First-principles data

1. zinc-blende GeSi [F-43m], S on Ge's site, ordered model, neutral: DFT (r2SCAN) (remark: rough, as its electronic state depends on the k-points) distance of the sulfur atom from its nominal lattice position 0.02 Å